First-principles data

BaSrZrSnO6 (space group F-43m) by r2SCAN+rVV10 -> net magnetic moment μ 0.0 μB per atom
tetragonal C5 Ti4 W1 (space group I4/m) by r²SCAN -> net magnetic moment μ 0.0 μB per atom
tetragonal Os2 Si2 Th1 (space group I4/mmm) by rev-vdW-DF2 -> net magnetic moment μ 0.0 μB per atom
cubic Cu16 Mg6 Si7 (space group Fm-3m) by PBEsol -> net magnetic moment μ 0.0 μB per atom
orthorhombic Bi1 O7 Ti8 (space group Cmmm) by r²SCAN (remark: the magnetic order is undecided) -> net magnetic moment μ 0.0 μB per atom
orthorhombic ordered Mg0.5Zn0.5Al (space group Cmcm) by r²SCAN -> net magnetic moment μ 0.0 μB per atom
Ba2Zn3F10 (space group C2/m) by r2SCAN+rVV10 -> net magnetic moment μ 0.0 μB per atom
trigonal B2 K3 O6 Sc1 (space group P-3m1) by r2SCAN0 -> net magnetic moment μ 0.0 μB per atom
rhombohedral Co3 Sc2 V1 (space group R-3m) by r²SCAN -> net magnetic moment μ 0.0 μB per atom
tetragonal Ba7 Bi3 O2 (space group I4/mmm) by r2SCAN+rVV10 -> net magnetic moment μ 0.0 μB per atom
Li5Ca3Zn2 (space group P4/mbm) by r²SCAN -> net magnetic moment μ 0.0 μB per atom
rhombohedral In4 P4 S1 Zn1 (space group R3m) by r²SCAN -> net magnetic moment μ 0.0 μB per atom
monoclinic As3 Mo2 O12 Sb1 (space group Pm) by r²SCAN -> net magnetic moment μ 0.0 μB per atom
trigonal Ir2 O9 Ra4 (space group P-3m1) by r²SCAN (remark: the magnetic order is undecided) -> net magnetic moment μ 0.3 μB per atom
hexagonal Au1 In1 Y1 (space group P-62m) by r²SCAN -> net magnetic moment μ 0.0 μB per atom
orthorhombic Ba3 Pt1 Sb2 (space group Pnma) by r²SCAN -> net magnetic moment μ 0.0 μB per atom